ZrCoSi2 (R-3m); r2SCAN meta-GGA; cell length a 3.794 Å; lattice parameter c 13.87 Å; ρ 5.944 g cm⁻³; average nearest-neighbor distance 2.400 Å
monoclinic Pt3TeSSe4 (Cm, monoclinic); rVV10; bulk modulus K 51 GPa
ZrBiSe (Immm); DFT (PBEsol); lowest ω_opt(Γ) (< 0 if imaginary) 38.82 cm-1
orthorhombic TiPTe (Immm, orthorhombic); MS0; N(E) within ~0.2 eV of EF 0.104 states/eV per atom
monoclinic ReSeTe (Pm, monoclinic); r2SCAN+D3(BJ); volume 23.1 A^3/atom
tetragonal K4Sr4AsPBi2 (I4mm, tetragonal); DFT (PBEsol); lowest ω_opt(Γ) (< 0 if imaginary) -25.97 cm-1
tetragonal tantalum nickel silicide (TaNi2Si2) (I4/mmm, tetragonal); DFT-LDA; formation enthalpy -0.59 eV per atom
Rh3Ir (Pm-3m), -1.5% uniaxial strain along [001]; HSE06 hybrid DFT; calculated bandgap 0.00 eV
tetragonal Fe2Co3Mn intermetallic (P4mm, tetragonal); DFT (PBEsol) (remark: doubtful); N(E) within ~0.2 eV of EF 1.314 states/eV per atom; spin polarisation of the electronic states near the Fermi level -1.74 %; maximum site-projected spin moment 1.857 μB
GaAl6Sb3As4 (C2/m); r2SCAN meta-GGA; volume 20.6 A^3/atom
rhombohedral zinc aluminum bismuth telluride (ZnAlBiTe) (R3m, rhombohedral); DFT-LDA; formation enthalpy -0.13 eV per atom
orthorhombic hafnium molybdenum silicide (Hf2MoSi6) (C222, orthorhombic); rSCAN; volume 15.1 A^3/atom